Calculated properties

low-density non-crystalline InGaZnO4 (mass density 4.75 g/cm³), O atom (bonded to 3 In; 3.22 Å from the defect) at interstitial H (charge +1; as a hydroxyl; nearest metals In at 2.8 Å, In at 2.8 Å, Ga at 2.8 Å, In at 2.9 Å and Ga at 2.9 Å) by DFT-r2SCAN (remark: such values missed their lab check; a learned potential made the glass) => ¹⁷O quadrupole coupling C_Q (eQV_zz/h) 5.86 MHz, asymmetry η_Q of the quadrupole coupling tensor 0.19
amorphous indium gallium zinc oxide with an atomic ratio of In:Ga:Zn = 2:1:1, O atom (bonded to 2 In, 1 Ga and 1 Zn at 1.93 to 2.16 Å), no defects, quench #5 by HSE06 on r2SCAN geometries (remark: such values missed their lab check; a learned potential made the glass) => ¹⁷O quadrupole coupling C_Q (eQV_zz/h) 1.64 MHz
amorphous indium gallium zinc oxide with an atomic ratio of In:Ga:Zn = 3:1:2, O atom (bonded to 1 In, 1 Ga and 1 Zn; 3.61 Å from the defect) at interstitial H (charge -1; as H on metal; nearest metals In at 1.7 Å, In at 3.1 Å, In at 3.3 Å, Ga at 3.6 Å and Zn at 3.7 Å) by DFT-r2SCAN (remark: such values missed their lab check; a learned potential made the glass; usually not the lowest form at this charge) => ¹⁷O quadrupole coupling C_Q (eQV_zz/h) 5.26 MHz, asymmetry η_Q of the quadrupole coupling tensor 0.22
a-InGaO (In:Ga = 3:1), O atom (bonded to 4 In; 3.44 Å from the defect) at an O vacancy holding one H (charge +1; as H on metal; the missing O was bonded to 3 In; nearest metals In at 2.0 Å, In at 2.1 Å, In at 2.2 Å, In at 3.7 Å and In at 3.7 Å) by DFT-r2SCAN (remark: such values missed their lab check; a learned potential made the glass) => ¹⁷O quadrupole coupling C_Q (eQV_zz/h) -1.24 MHz, asymmetry η_Q of the quadrupole coupling tensor 0.41
amorphous indium gallium zinc oxide with an atomic ratio of In:Ga:Zn = 1:3:6, O atom (bonded to 4 Zn at 1.94 to 2.05 Å), no defects, quench #3 by LAK on r2SCAN geometries (remark: such values missed their lab check; a learned potential made the glass) => ¹⁷O quadrupole coupling C_Q (eQV_zz/h) -2.64 MHz
a-GaZnO (Ga:Zn = 1:5), O atom (bonded to 2 Ga and 1 Zn; 2.74 Å from the defect) at an O vacancy (charge 0; the missing O was bonded to 1 Ga and 2 Zn; nearest metals Ga at 1.6 Å, Zn at 1.6 Å, Zn at 1.7 Å, Zn at 3.2 Å and Ga at 3.3 Å) by HSE06 on r2SCAN geometries (remark: such values missed their lab check; a learned potential made the glass) => ¹⁷O quadrupole coupling C_Q (eQV_zz/h) 5.80 MHz
amorphous indium gallium zinc oxide with an atomic ratio of In:Ga:Zn = 3:1:1, O atom (bonded to 3 In and 1 Ga at 1.88 to 2.47 Å), no defects, quench #1 by LAK on r2SCAN geometries (remark: such values missed their lab check; a learned potential made the glass) => ¹⁷O quadrupole coupling C_Q (eQV_zz/h) 2.94 MHz
amorphous In-Ga-Zn oxide (In:Ga:Zn = 2:1:2), O atom (bonded to 2 In, 1 Ga and 1 Zn; 3.53 Å from the defect) at interstitial H (charge +1; as a hydroxyl; nearest metals Ga at 2.3 Å, Ga at 2.3 Å, Zn at 2.7 Å, In at 2.8 Å and Zn at 3.0 Å) by HSE06 on r2SCAN geometries (remark: such values missed their lab check; a learned potential made the glass) => ¹⁷O quadrupole coupling C_Q (eQV_zz/h) -3.50 MHz
non-crystalline Ga2O3, O atom (bonded to 3 Ga; 2.50 Å from the defect) at an O vacancy holding two H (charge 0; as two H on metals; the missing O was bonded to 3 Ga; nearest metals Ga at 1.7 Å, Ga at 1.9 Å, Ga at 2.1 Å, Ga at 2.9 Å and Ga at 3.2 Å) by LAK on r2SCAN geometries (remark: such values missed their lab check; a learned potential made the glass) => ¹⁷O quadrupole coupling C_Q (eQV_zz/h) 5.24 MHz
amorphous indium gallium zinc oxide with an atomic ratio of In:Ga:Zn = 1:4:1, O atom (bonded to 1 In and 2 Ga; 3.67 Å from the defect) at interstitial H (charge -1; as a hydroxyl; nearest metals Ga at 2.4 Å, Zn at 2.6 Å, In at 2.8 Å, In at 2.9 Å and Ga at 3.2 Å) by LAK on r2SCAN geometries (remark: such values missed their lab check; a learned potential made the glass; metals trap two of the electrons, and in HSE06 such forms are almost never as stable as charge +1) => ¹⁷O quadrupole coupling C_Q (eQV_zz/h) 4.78 MHz
a-GaZnO (Ga:Zn = 1:1), O atom (neighbours Zn at 1.82 Å (which has 3 O), Zn at 1.86 Å (4 O), Zn at 1.97 Å (4 O); 3.28 Å from the defect) at an O vacancy (charge 0; the missing O was bonded to 2 Ga and 2 Zn; nearest metals Ga at 1.4 Å, Ga at 1.6 Å, Zn at 2.3 Å, Zn at 2.8 Å and Zn at 2.9 Å) by HSE06 on r2SCAN geometries (remark: such values missed their lab check; a learned potential made the glass; the sign means little, as η is near 1) => ¹⁷O quadrupole coupling C_Q (eQV_zz/h) 4.22 MHz, asymmetry η_Q of the quadrupole coupling tensor 0.84
amorphous In-Ga-Zn oxide (In:Ga:Zn = 1:2:1), O atom (bonded to 3 In and 1 Ga; to 2 In and 1 Ga without the defect; 2.94 Å from the defect) at an O vacancy holding one H (charge +1; as H on metal; the missing O was bonded to 1 In and 2 Ga; nearest metals Ga at 1.8 Å, In at 1.9 Å, Ga at 2.2 Å, Ga at 3.6 Å and Ga at 3.7 Å) by DFT-r2SCAN (remark: such values missed their lab check; a learned potential made the glass; includes a lasting rearrangement of the glass) => ¹⁷O quadrupole coupling C_Q (eQV_zz/h) 3.85 MHz, asymmetry η_Q of the quadrupole coupling tensor 0.61
amorphous indium gallium zinc oxide with an atomic ratio of In:Ga:Zn = 5:1:6, O atom (bonded to 1 In, 1 Ga and 1 Zn at 1.85 to 2.18 Å), no defects, quench #1 by r2SCAN with semicore states (remark: such values missed their lab check; a learned potential made the glass; the sign means little, as η is near 1) => ¹⁷O quadrupole coupling C_Q (eQV_zz/h) 3.67 MHz
a-InZnO (In:Zn = 5:1), O atom (bonded to 3 In and 1 Zn at 2.05 to 2.28 Å), no defects, quench #2 by DFT-r2SCAN (remark: such values missed their lab check; a learned potential made the glass) => ¹⁷O quadrupole coupling C_Q (eQV_zz/h) 3.16 MHz, asymmetry η_Q of the quadrupole coupling tensor 0.69
amorphous Ga-Zn oxide (Ga:Zn = 5:1), O atom (bonded to 2 Ga and 1 Zn; 2.50 Å from the defect) at an O vacancy holding one H (charge -1; as H on metal; the missing O was bonded to 2 Ga and 1 Zn; nearest metals Ga at 1.2 Å, Ga at 1.8 Å, Zn at 2.5 Å, Ga at 3.3 Å and Ga at 3.3 Å) by HSE06 on r2SCAN geometries (remark: such values missed their lab check; a learned potential made the glass; metals trap two of the electrons, and in HSE06 such forms are almost never as stable as charge +1; the sign means little, as η is near 1) => ¹⁷O quadrupole coupling C_Q (eQV_zz/h) 5.05 MHz
amorphous Ga-Zn oxide (Ga:Zn = 1:2), O atom (bonded to 1 Ga and 2 Zn; 3.72 Å from the defect) at interstitial H (charge +1; as a hydroxyl; nearest metals Zn at 2.3 Å, Zn at 2.4 Å, Ga at 2.5 Å, Zn at 2.5 Å and Zn at 2.6 Å) by DFT-r2SCAN (remark: such values missed their lab check; a learned potential made the glass) => ¹⁷O quadrupole coupling C_Q (eQV_zz/h) 4.54 MHz, asymmetry η_Q of the quadrupole coupling tensor 0.34
amorphous In-Ga-Zn oxide (In:Ga:Zn = 2:3:1), O atom (bonded to 2 Ga and 1 Zn at 1.87 to 1.99 Å), defect-free, quenched sample 2 by HSE06 on r2SCAN geometries (remark: such values missed their lab check; a learned potential made the glass) => ¹⁷O quadrupole coupling C_Q (eQV_zz/h) -2.71 MHz
amorphous indium gallium zinc oxide with an atomic ratio of In:Ga:Zn = 1:3:2, O atom (bonded to 3 Zn; to 1 Ga and 3 Zn without the defect; 3.35 Å from the defect) at interstitial H (charge +1; as a hydroxyl; nearest metals Ga at 2.3 Å, Zn at 2.4 Å, Ga at 3.3 Å, Zn at 3.3 Å and Zn at 3.4 Å) by LAK on r2SCAN geometries (remark: such values missed their lab check; a learned potential made the glass) => ¹⁷O quadrupole coupling C_Q (eQV_zz/h) 4.49 MHz
a-InGaO (In:Ga = 1:2), O atom (bonded to 2 In and 1 Ga; 3.00 Å from the defect) at interstitial H (charge -1; as a hydroxyl; nearest metals In at 2.4 Å, In at 2.7 Å, In at 2.7 Å, In at 2.8 Å and In at 3.0 Å) by DFT-r2SCAN (remark: such values missed their lab check; a learned potential made the glass; it may ionize in a larger cell; metals trap two of the electrons, and in HSE06 such forms are almost never as stable as charge +1; includes a lasting rearrangement of the glass) => ¹⁷O quadrupole coupling C_Q (eQV_zz/h) 4.98 MHz, asymmetry η_Q of the quadrupole coupling tensor 0.67
amorphous indium gallium zinc oxide with an atomic ratio of In:Ga:Zn = 4:2:3, O atom (bonded to 1 In, 1 Ga and 1 Zn; 3.37 Å from the defect) at interstitial H (charge -1; as a hydroxyl; nearest metals Zn at 2.7 Å, Ga at 2.7 Å, Zn at 2.7 Å, In at 2.8 Å and In at 3.0 Å) by DFT-r2SCAN (remark: such values missed their lab check; a learned potential made the glass; metals trap two of the electrons, and in HSE06 such forms are almost never as stable as charge +1; includes a lasting rearrangement of the glass) => ¹⁷O quadrupole coupling C_Q (eQV_zz/h) 5.34 MHz, asymmetry η_Q of the quadrupole coupling tensor 0.56
amorphous indium gallium zinc oxide with an atomic ratio of In:Ga:Zn = 2:1:3, O atom (bonded to 3 Zn; 3.35 Å from the defect) at an O vacancy holding one H (charge +1; as H on metal; the missing O was bonded to 1 In, 1 Ga and 2 Zn; nearest metals Ga at 1.8 Å, Zn at 2.0 Å, Zn at 2.4 Å, In at 2.6 Å and Zn at 3.5 Å) by HSE06 on r2SCAN geometries (remark: such values missed their lab check; a learned potential made the glass) => ¹⁷O quadrupole coupling C_Q (eQV_zz/h) -2.44 MHz
amorphous In-Ga-Zn oxide (In:Ga:Zn = 4:1:1), O atom (bonded to 3 In; to 4 In without the defect; 3.30 Å from the defect) at an O vacancy holding two H (charge +2; as one H on metal and a hydroxyl; the missing O was bonded to 3 In and 1 Ga; nearest metals In at 2.2 Å, In at 2.2 Å, In at 2.3 Å, Ga at 2.4 Å and In at 3.1 Å) by DFT-r2SCAN (remark: such values missed their lab check; a learned potential made the glass) => ¹⁷O quadrupole coupling C_Q (eQV_zz/h) 3.10 MHz, asymmetry η_Q of the quadrupole coupling tensor 0.34
a-InZnO (In:Zn = 1:3), O atom (bonded to 2 In and 2 Zn; 3.15 Å from the defect) at interstitial H (charge -1; as H on metal; nearest metals Zn at 1.7 Å, Zn at 1.7 Å, In at 2.6 Å, Zn at 2.8 Å and Zn at 3.0 Å) by DFT-r2SCAN (remark: such values missed their lab check; a learned potential made the glass; usually not the lowest form at this charge; includes a lasting rearrangement of the glass) => ¹⁷O quadrupole coupling C_Q (eQV_zz/h) 1.53 MHz, asymmetry η_Q of the quadrupole coupling tensor 0.73